With r2SCAN+rVV10, we obtain for a neutral Bi vacancy (V_Bi) in orthorhombic BiInSe (Pnma) (Bi-rich limit) a defect formation energy of 1.9 eV.
Calculations on a neutral Ca vacancy (V_Ca) in cubic Ca3Ga2Si3O12 (Ia-3d) (Ca-rich limit) with r²SCAN yield a defect formation energy of 10.9 eV.